Computed values

With r2SCAN+rVV10, we obtain for a single Ru adatom on graphene under 3% of biaxial tension a shortest distance to an C atom at the transition state of the lowest-barrier hop of 2.00 Å, an adatom height at the transition state of the easiest hop, relative to the clean surface's outermost atom of 1.98 Å, a q_Bader at the saddle point of the easiest hop of 0.39 e and a magnitude of the Hirshfeld atomic spin population N↑ − N↓ of the adatom at the easiest hop's saddle point of 1.86 μB.